1. Ba-Pt-Ag-Zn compound Ba3Pt2Ag2Zn4 (space group P-3m1): r2SCAN orbital-resolved DOS at E_F for Ba 5d (eV⁻¹ per Ba atom) 0.44, orbital-resolved DOS at E_F for Pt 5d (eV⁻¹ per Pt atom) 0.12, orbital-resolved DOS at E_F for Ag 4d (eV⁻¹ per Ag atom) 0.022, orbital-resolved DOS at E_F for Zn 3d (eV⁻¹ per Zn atom) 0.004
2. yttrium platinum germanide (YPt7Ge2) (space group I4/mmm): r2SCAN orbital-resolved DOS at E_F for Y 4d (eV⁻¹ per Y atom) 0.16, orbital-resolved DOS at E_F for Pt 5d (eV⁻¹ per Pt atom) 0.21, orbital-resolved DOS at E_F for Ge 4s (eV⁻¹ per Ge atom) 0.049, orbital-resolved DOS at E_F for Ge 4p (eV⁻¹ per Ge atom) 0.22
3. thulium rhodium boride (TmRh4B4) (space group P4_2/nmc): r2SCAN orbital-resolved DOS at E_F for Tm 5d (eV⁻¹ per Tm atom) 0.54, orbital-resolved DOS at E_F for Rh 4d (eV⁻¹ per Rh atom) 0.54, orbital-resolved DOS at E_F for B 2p (eV⁻¹ per B atom) 0.26
4. Sc-Zn-In compound ScZn2In (space group Ama2): r2SCAN orbital-resolved DOS at E_F for Sc 3d (eV⁻¹ per Sc atom) 0.81, orbital-resolved DOS at E_F for Zn 3d (eV⁻¹ per Zn atom) 0.008, orbital-resolved DOS at E_F for In 5s (eV⁻¹ per In atom) 0.023, orbital-resolved DOS at E_F for In 5p (eV⁻¹ per In atom) 0.22